First-principles data

compound; symmetry; system; functional; remark; DOS within ~0.2 eV of E_F [states/eV per atom]
hexagonal TiCu3(0001) surface; P63/mmc, hexagonal; 8.3 Å thick film; v2-sregTM; -; 1.149
tetragonal Au2Cu3; I4/mmm, tetragonal; -; rMS-RPBEl; -; 0.306
SrMgAg2Ga2; -; (10-10) film, ≈12 Å thick, Ag → Au substitution at the outermost Ag sites; DFT (r2SCAN); doubtful; 0.486
WCr; -; (001) film, about 12 Å thick; HISS; -; 0.615